Simulation summary

Mg$_{2}$Cd$_{2}$Zn$_{2}$Se$_{5}$S in C2 was studied in GGA-PBEsol (remark: doubtful), where its average high-frequency dielectric constant equals 6.327 and its direction-averaged n(0) equals 2.515. ordered Mg$_{0.25}$Cd$_{0.25}$Hg$_{0.5}$Te in Cm was studied in M06-HF, where its computed minimum direct band gap equals 5.440 eV.